Within HISS, substitutional O on the N site near the interface of Si₃N₄ on the polar faces of GaN (6.0 Å into the GaN from interface 2, the N face, (000-1), of GaN against Si3N4) (remark: one site in one model; shallow levels aren't counted) is found to have a thermodynamically stable charge state for all Fermi levels in the GaN gap of 1 e.